First-principles data

formula, symmetry, system, method, remark, highest Γ-point phonon frequency [cm^-1]
Ba2MgCaSe4, "P2/m, No. 10", -, r2SCAN+D3(BJ), without LO-TO splitting, 225
Ge5SSe3Te, "R3m, No. 160", (0001)-plane biaxial strain: -0.5%, r²SCAN, without LO-TO splitting, 258
K2CaZrS4, P2/m, -, LDA, without LO-TO splitting, 315
AgCuHgGeSe4, "I-4, No. 82", (100)-plane biaxial strain: -1%, GGA-PBEsol, without LO-TO splitting, 257